Computed values

formula	symmetry	case	theory	result
intermetallic FePt$_2$Ni	P4/mmm, tetragonal	ε$_{biax}$ = -1.5% in the (001) plane	EAM (force field)	energy relative to the unstrained cell 2.398 meV/atom; mean in-plane stress, positive in tension -2.108 GPa
ZnSnCl6	R-3	-	DFT-r2SCAN	volume 23.1 Å³/atom
As2AuK4Rb	R-3m	-	DFT-r2SCAN	volume 32.4 Å³/atom
niobium germanide NbGe$_2$	I4/mmm, tetragonal	-	HISS	volume 15.9 Å³/atom
ordered Ge$_{0.5}$Si$_{0.5}$O$_2$	P1, triclinic	-	PBE0@PBE	calculated band gap 7.25 eV
intermetallic CuAgNiSn$_2$	P3m1, trigonal	-	SG4	density of states within about 0.2 eV of the Fermi level 0.323 states/eV per atom
mercury gallium bromide HgGaBr$_4$	P-1, triclinic	ε$_{biax}$ = +3% in the (001) plane	PET-OMAD-S+D3(BJ) (machine-learned potential)	volume 29.7 Å³/atom
intermetallic Co$_3$Cu	P-6m2, hexagonal	ε$_{biax}$ = -1.6% in the (0001) plane	DFT (LDA)	net magnetic moment 1.12 μB/atom